## alpha-germanium telluride, Al at an interstitial site
r2SCAN+rVV10 results
remark: the guest may have taken a host atom's site; this charge state isn't settled
distance from the Al atom to its nearest neighbour, Ge (charge -1): 2.48 Å

## H2S on α-cristobalite SiO2 (101) with 4.9 Si-H groups per square nanometre, molecular adsorption, coverage 0.61 nm⁻²
RPA+rSE@PBEsol//r2SCAN+rVV10 results
remark: not checked against measurements
adsorption energy (negative if bound): -0.21 eV

## amorphous indium gallium zinc oxide with an atomic ratio of In:Ga:Zn = 1:1:2, Zn atom (neighbours O at 1.92, 1.97 and 2.04 Å; H at 1.67 Å; nearest metal In at 3.07 Å; 1.67 Å from the defect) at an O vacancy holding one H (charge -1; as H on metal; the missing O was bonded to 3 In and 1 Zn; nearest metals Zn at 1.9 Å, In at 2.2 Å, In at 2.6 Å, In at 3.1 Å and Zn at 3.7 Å)
r2SCAN ΔSCF results
remark: not checked against measurements; a learned potential made the glass; metals trap two of the electrons, and in HSE06 such forms are almost never as stable as charge +1; includes a lasting rearrangement of the glass; without the cell's charged background, about 0.2 eV higher per unit of positive charge
core-level Zn 2p binding-energy shift (relative to its element's mean in the defect-free film): 0.30 eV

## unimolecular decomposition of H2NO(g) to NH2(g) and O(g)
PBE0-D3(BJ)//ωB97X-D3(BJ) results
remark: not checked against measurements
bond dissociation energy at 0 K: 3.96 eV

## reconstructed, initially bare β-Ga2O3(010) surface with 2.9 HBr/nm² adsorbed, surface area of 1.37 nm² per cell
r2SCAN+rVV10 results
mean Bader charge (added Br bonded to 1 Ga): -0.54 e
mean Br-Ga bond length (added Br bonded to 1 Ga): 2.306 Å

## gas-phase reaction AsH2(NiPr2) → AsH + HNiPr2
PBE0-D3(BJ) results
remark: not checked against measurements
reaction enthalpy at 298 K: 112.6 kJ/mol
reaction entropy at 298 K and 1 bar: 160 J/(mol K)

## silicon-I, Y at an interstitial site, charge 0, spin 3/2, about Td symmetry, nucleus: Y with 10 Si at 2.56 to 2.84 Å, part of the defect and with the most spin
HSE06 results
remark: the ground state is unsure; probably depends on the cell's size
net spin on the atom (in its Voronoi cell): 0.434 electrons
net s spin on the atom (in its PAW sphere): 0.007 electrons
net p spin on the atom (in its PAW sphere): 0.029 electrons
net d spin on the atom (in its PAW sphere): 0.398 electrons
net f spin on the atom (in its PAW sphere): 0.001 electrons

## 2L MoS2 (3R, AbA/BcB), site letters run upward, cations lowercase and anions uppercase, doped between two symmetric gate electrodes, Fermi statistics at 300 K, nuclei fixed
rev-vdW-DF2 with spin-orbit coupling results
remark: not checked against measurements
share of the carriers on layer 1 from the bottom with 3×10¹³ holes per cm²: 0.47
share of the carriers on layer 2 from the bottom with 3×10¹³ holes per cm²: 0.53
share of the carriers on layer 1 from the bottom with 1×10¹³ holes per cm²: 0.47
share of the carriers on layer 2 from the bottom with 1×10¹³ holes per cm²: 0.53
share of the carriers on layer 1 from the bottom with 0.3×10¹³ holes per cm²: 0.46
share of the carriers on layer 2 from the bottom with 0.3×10¹³ holes per cm²: 0.54